Simulation summary

Crystal; Space group; Method; Remark; Result
β-Mg3As2; -; LDA; without LO-TO splitting; highest optical phonon frequency at Γ 297 cm^-1
orthorhombic TiSiO4; Pmma; HSE06; -; theoretical E_gap 4.9 eV